{"compound": "LaFeNiSi2", "space_group": "I-4m2, No. 119", "method": "DFT (r2SCAN)", "Vzz at the La nucleus [×10²¹ V/m²]": -5.21, "asymmetry parameter of the electric field gradient at La": 0.18, "La quadrupolar coupling constant CQ (absolute value) [MHz]": 26.0, "maximum lanthanum nuclear quadrupole resonance (NQR) frequency [MHz]": 5.55, "Vzz at the Fe nucleus [×10²¹ V/m²]": 1.20, "asymmetry parameter of the electric field gradient at Fe": 0.12}
{"compound": "distorted infinite-layer CaFeO2", "method": "r2SCAN+U", "Vzz at the O nucleus [×10²¹ V/m²]": 4.59, "asymmetry parameter of the electric field gradient at O": 0.71, "O quadrupolar coupling constant CQ (absolute value) [MHz]": 2.84, "maximum oxygen nuclear quadrupole resonance (NQR) frequency [MHz]": 0.788}